DFT results

## ZrVO4 [No. 13]
r²SCAN+U results
remark: the crystal is unstable
energy given off in reacting with ice: 0.14 eV per molecule

## calcium ferrite-type CaAl2O4
r2SCAN results
remark: the crystal is unstable
energy given off in reacting with ice: 0.72 eV per molecule

## Cr2P4O13 (chromium(III) tetraphosphate) [No. 14]
r²SCAN+U results
energy given off in reacting with ice: 0.56 eV per molecule

## Ca2Al2O5 (C2A) [No. 46]
r2SCAN results
energy given off in reacting with ice: 0.49 eV per molecule
mass that the first step takes up from ice: 14.0 %

## MgZr2O5 [No. 63]
r2SCAN results
remark: the crystal is unstable
energy given off in reacting with ice: 0.71 eV per molecule

## Al4SiO8 [No. 12]
r2SCAN results
remark: the crystal is unstable
energy given off in reacting with ice: 1.10 eV per molecule

## BaY2O4 (barium yttrium oxide) [No. 62]
r2SCAN results
energy given off in reacting with ice: 0.82 eV per molecule
mass that the first step takes up from ice: 4.8 %

## cubic La2O3 [Ia-3]
r2SCAN results
energy given off in reacting with ice: 0.71 eV per molecule
mass that the first step takes up from ice: 5.5 %

## BaCr3(P2O7)2 [No. 14]
r²SCAN+U results
remark: the crystal is unstable
energy given off in reacting with ice: 1.13 eV per molecule

## CrNb(P2O7)2 [No. 1]
r²SCAN+U results
remark: the crystal is unstable
energy given off in reacting with ice: 0.45 eV per molecule

## Ca3Al2O6 (C3A) [No. 139]
r2SCAN results
remark: the crystal is unstable
energy given off in reacting with ice: 0.67 eV per molecule

## magnesium aluminum oxide spinel [No. 227]
r2SCAN results
energy given off in reacting with ice: 0.14 eV per molecule
mass that the first step takes up from ice: 25.3 %

## Ca2CrNbO6 [P21/c]
r²SCAN+U results
energy given off in reacting with ice: 0.02 eV per molecule

## Ruddlesden–Popper Sr3Ti2O7 [No. 139]
r2SCAN results
energy given off in reacting with ice: 0.53 eV per molecule
mass that the first step takes up from ice: 2.3 %

## ZrSi2O6 [No. 15]
HSE06 results
remark: the crystal is unstable
energy given off in reacting with ice: 0.63 eV per molecule